DFT results

## the reaction SiI3OCH(CH2N(CH3)2)(CH3)* → dmap* + SiI3* on Ni/Si-terminated NiSi(010) (axes b < a < c), dmap: 1-dimethylamino-2-propoxide
rev-vdW-DF2 results
remark: this method missed its lab check; the surface itself rearranges; the path may rise further; it probably has a faster way to split; only an estimate, as no saddle converged
activation barrier from the adsorbed reactant: 0.18 eV

## rutile SnO2, Cu-on-Sn substitution, μ_tot(q = 0) = 3 μB, μ_tot(q = -1) = 2 μB
r²SCAN results
remark: the spin is unsure
mass-weighted displacement ΔQ between the charge states (0/-1): 0.69 amu^½ Å
largest displacement of an atom between the charge states (0/-1): 0.02 Å

## adsorbed Ta(CH3)(NH3)Cl2 species on the N-terminated (10-11) facet of ε-phase TaN
rev-vdW-DF2 results
remark: some starts fell apart, so it may be short-lived
net Bader charge on the adsorbate: 0.04 e
work function change on adsorption (one adsorbate per 1.12 nm²): -0.12 eV

## O_i near the SiO2/Si0.75Ge0.25(110) interface, Si0.75Ge0.25 coherently strained to Si, d = 0.3 Å from interface 1 into Si0.75Ge0.25, q = 0: 2 Si neighbours, q = -2: 2 Si neighbours
HISS results
remark: one site in one model; one charge is only metastable; its rebonding leaves an atom further out short of a bond; the same calculation in HSE06 missed its lab check
transition level above valence band of Si0.75Ge0.25 (0/-1): 4.59 eV